crystal	symmetry	method	remark	result
Ca4TiN4	P-1	r2SCAN + spin-orbit coupling	-	undoped thermopower S at 900 K with relaxation time inversely proportional to the DOS -1061 μV/K
Ag2HgGeSe2S2	Fmm2	HSE06 + spin-orbit coupling	-	undoped thermopower S at 600 K with relaxation time inversely proportional to the DOS -666 μV/K; undoped thermopower S at 900 K with relaxation time inversely proportional to the DOS -426 μV/K
tetragonal Sr3SnTe4 (strontium tin telluride)	P4/mmm	r2SCAN + spin-orbit coupling	The undoped crystal's own electrons and holes change the coefficient by 10 μV/K or more up to 10¹⁸ per cm³ at 900 K, and the second set's often at heavier doping and lower temperature too. Those values hang on the gap, and on giving electrons and holes the same relaxation time. r2SCAN usually makes a gap too narrow. HSE06 gives these bands a gap of 1.06 eV	undoped thermopower S at 600 K with relaxation time inversely proportional to the DOS 111 μV/K; undoped thermopower S at 900 K with relaxation time inversely proportional to the DOS 98 μV/K
rhombohedral P2TeSe6	R3	r2SCAN + spin-orbit coupling	The undoped crystal's own electrons and holes change the coefficient by 10 μV/K or more up to 10¹⁸ per cm³ at 900 K, and the second set's often at heavier doping and lower temperature too. Those values hang on the gap, and on giving electrons and holes the same relaxation time. r2SCAN usually makes a gap too narrow. HSE06 gives these bands a gap of 1.58 eV	undoped thermopower S at 600 K with relaxation time inversely proportional to the DOS 88 μV/K